Li₂CdZnP₂ in R3m
functional: r2SCAN
mean Bader atomic volume of lithium: 3.5 Å3
mean Bader atomic volume of cadmium: 21.3 Å3
mean Bader atomic volume of zinc: 16.0 Å3
mean Bader atomic volume of phosphorus: 29.4 Å3

Pd₄Pt₂Bi in C2/m
functional: r2SCAN
mean Bader atomic volume of palladium: 15.4 Å3
mean Bader atomic volume of platinum: 17.2 Å3
mean Bader atomic volume of bismuth: 17.9 Å3

Zr₃Ru₄P₄ in Immm
functional: r2SCAN
mean Bader atomic volume of zirconium: 13.1 Å3
mean Bader atomic volume of ruthenium: 15.6 Å3
mean Bader atomic volume of phosphorus: 16.0 Å3

ZrTaVO6 in P42nm
functional: r²SCAN+U
mean Bader atomic volume of zirconium: 10.0 Å3
mean Bader atomic volume of tantalum: 9.0 Å3
mean Bader atomic volume of vanadium: 8.1 Å3
mean Bader atomic volume of oxygen: 13.0 Å3